Calculated properties

r2SCAN meta-GGA run on FeSi3Tm3 (space group C2/m, monoclinic) finished: average partial charge on thulium by Bader partitioning = 1.46 e, average partial charge on iron by Bader partitioning = -0.38 e, average partial charge on silicon by Bader partitioning = -1.34 e
r2SCAN meta-GGA run on CuLa3Sn3 (space group C2/m, monoclinic) finished: average partial charge on lanthanum by Bader partitioning = 1.34 e, average partial charge on copper by Bader partitioning = -0.49 e, average partial charge on tin by Bader partitioning = -1.17 e
r2SCAN meta-GGA run on Sr2Cu2O5 (space group Pbam) finished: average partial charge on strontium by Bader partitioning = 1.61 e, average partial charge on copper by Bader partitioning = 1.26 e, average partial charge on oxygen by Bader partitioning = -1.15 e
r2SCAN meta-GGA run on CaScOsO6 (space group P-31c) finished: average partial charge on calcium by Bader partitioning = 1.67 e, average partial charge on scandium by Bader partitioning = 2.10 e, average partial charge on osmium by Bader partitioning = 2.77 e, average partial charge on oxygen by Bader partitioning = -1.09 e